First-principles data

crystal & symmetry & system & theory & remark & result \\
\hline
C$_{12}$H$_8$Cl$_2$N$_4$Ni(001) surface & P2$_1$/c & terminated by N over C, from the bulk band edges & DFT-HSE06 & - & electron affinity 4.46 eV \\
CePdSb$_2$(101) surface & P4/nmm & terminated by Sb over PdSb & DFT-r2SCAN & - & work function 4.47 eV \\
Nb3Cr3N & Fd-3m & Cr and Nb on each other's sites, charge: 0 & DFT-r2SCAN & - & energy to exchange two nearby atoms 1.54 eV \\
Zr$_6$O$_{11}$(100) surface & Pmm2 & terminated by ZrO$_2$ (out of Zr$_3$O$_6$) over Zr$_3$O$_5$, from the bulk band edges & DFT-HSE06 & - & ionization energy 3.40 eV \\
SrTe$_3$O$_8$(100) surface & P4$_2$/m & terminated by half a plane of O over Te, from the bulk band edges & DFT-r2SCAN & - & electron affinity 3.58 eV \\
anorpiment (As$_2$S$_3$) & - & Cl$_\text{S}$ center, most favourable growth environment for this defect, position 2i, (x, y, z) = (0.31, 0.78, 0.62) & r²SCAN+rVV10 with HSE06 band edges & - & formation energy with Fermi level at valence band top (charge +1) 0.03 eV; formation energy with Fermi level at valence band top (charge 0) 1.14 eV; formation energy with Fermi level at valence band top (charge -1) 2.57 eV \\
BaSi$_6$ON$_8$ & Imm2 & Al$_\text{Si}$ center, 4d position, fractional coordinates 0, 0.34, 0.46 & r²SCAN with HSE06 band edges & further charges may be stable & zero phonon line (electron capture at charge 0) 4.73 eV; relaxation energy (electron capture at charge 0) 0.88 eV; mean phonon energy (electron capture at charge 0) 77 meV; lower bound on the Huang Rhys factor (electron capture at charge 0) 11.4; classical barrier to nonradiative capture (electron capture at charge 0) 4.20 eV; emission peak if radiative (electron capture at charge 0) 3.85 eV \\
MnPdO$_4$(100) surface & C2/m & terminated by 2 O over MnPd & r²SCAN+U+rVV10 & - & moment within spheres of topmost atoms (Mn) 2.72 μB \\